DFT results

L12 Ag3In was studied in MS2, where its calculated E_gap equals 0.0 eV.
full-Heusler ZrCo2Ga in Fm-3m (+2% biaxial strain in the (001) plane, other dimensions held) was studied in DFT (LDA), where its density of states within about 0.2 eV of the Fermi energy equals 0.667 states/eV per atom, its mean Fermi velocity ⟨vF⟩ equals 2.614 10⁵ m/s, its spin polarization P close to the Fermi level equals 28.87 %, its maximum local spin moment equals 0.454 Bohr magnetons, its magnetocrystalline anisotropy energy (positive for an easy axis) equals -0.005 meV atom⁻¹ and its E_MCA/V (easy axis positive) equals -0.057 MJ/m³.